Simulation summary

1. Pt(CH₃)₂(CO)₂* + O* → Pt(CH₃)₂(CO)* + CO₂* on Pt(111): rev-vdW-DF2 (remark: this method missed its lab check) activation energy relative to the separately adsorbed reactants 1.04 eV
2. Ru(acac)3* + H* → Ru(acac)2* + Hacac* on Ru(101̄1), Hacac: acetylacetone (enol), acac: acetylacetonate: r²SCAN+rVV10//rev-vdW-DF2 (remark: the same calculation in rev-vdW-DF2 missed its lab check; close to its periodic image, so may depend on the cell's size; the saddle is only one stage's, and another may be higher; the barrier may be far too high, as the path may not begin at the reactant's lowest pose; DFT didn't follow the whole path) activation energy relative to the separately adsorbed reactants 1.73 eV
3. the reaction Rh(cod)(Cp)* + O* → Rh(cod)* + cyclo[CH(O)CHCHCHCH]* on Rh(211), cod: 1,5-cyclooctadiene: optB88-vdW//rev-vdW-DF2 (remark: the same calculation in rev-vdW-DF2 missed its lab check; an adsorbate's ring lies on the surface, and has nearly left its metal; only an estimate, as no saddle converged) activation energy relative to the separately adsorbed reactants 1.23 eV
4. the reaction Hf(N(CH3)2)3(Cp)* + H* → Hf(N(CH3)2)2(Cp)* + HN(CH3)2* on Si-terminated HfSi(210) (axes b < c < a): optB88-vdW//rev-vdW-DF2 (remark: the same calculation in rev-vdW-DF2 missed its lab check; only an estimate, as no saddle converged) activation energy relative to the separately adsorbed reactants 1.67 eV
5. reaction Cu(CH3CH(CH2)CH3)* + H* → Cu* + CH3CH(CH3)CH3* on Al/Cu-terminated θ-CuAl2(101): RPBE//rev-vdW-DF2 (remark: a bond is so stretched that an adsorbate may be little more than its pieces; the barrier may be far too high, as the path may not begin at the reactant's lowest pose; the path may not begin at the reactant's pose) activation energy relative to the separately adsorbed reactants 0.91 eV
6. conversion of adsorbed TiF₄ and adsorbed SiCl₃ into adsorbed TiF₃ and adsorbed SiCl₃F on Si/Ti-terminated Ti₅Si₃(0001): rev-vdW-DF2 (remark: this method missed its lab check; the program warned about an electronic state; the barrier may be too low, as DFT didn't follow the whole path; a much lower path may exist) activation energy relative to the separately adsorbed reactants 1.56 eV
7. reaction Al(CH3CH(CH2)CH3)3I* + Cu* → Al(CH3CH(CH2)CH3)2I* + Cu(CH3CH(CH2)CH3)* on Al/Cu-terminated η2-CuAl(001) (axes b < c < a): optB88-vdW//rev-vdW-DF2 (remark: the same calculation in rev-vdW-DF2 missed its lab check; DFT didn't follow the whole path) activation energy relative to the separately adsorbed reactants 0.43 eV